Task: estimate the PBEsol ΔSCF on r2SCAN+rVV10 geometries result for a Cl atom (bonded to Hf; one of 4 alike) of intact adsorbed HfCl4 on α-cristobalite-type SiO2(101) with a surface NH2 concentration of 4.9 × 10¹⁸ m⁻² (surface concentration Γ = 0.61 nm⁻²) (remark: its lab check passed, but had no case like this; one of several forms of this termination; the surface is metastable, as it has a lower form).
Answer: core-level Cl 2p3/2 binding energy (from the vacuum level of the adsorbate-free surface, calibrated to one measured line) 203.07 eV

Q: What does HSE06 ΔSCF on r2SCAN+rVV10 geometries give for a Cl atom (bonded to Ga of the surface; accepting an H bond from N) of reacted SiMe3Cl (split into C3H9FSi (with F from the slab, with no bond to the surface) and Cl (on Ga)) on GaN(10-10), with one F on each top Ga and one H on each top N (surface concentration Γ = 1.01 nm⁻²) (remark: its lab check passed, but had no case like this; other products may be lower)?
A: The core-level Cl 2p3/2 binding energy (from the vacuum level of the adsorbate-free surface, calibrated to one measured line) is 205.06 eV.

Task: estimate the HSE06 ΔSCF on r2SCAN+rVV10 geometries result for a Cl atom (in Cl2Si; bonded to Si; one of 2 alike) of the adsorbed product of the step SiCl3* → SiCl2* + Cl* (earlier: Si2Cl6 dissociates at its bond to SiCl3; SiCl3 = trichlorosilyl) on bare Si(100), with buckled dimers (p(2×2)) (coverage 0.85 per nm²) (remark: its lab check passed, but had no case like this; the product may have lower forms).
Answer: core-level Cl 2p3/2 binding energy (from the vacuum level of the adsorbate-free surface, calibrated to one measured line) 204.17 eV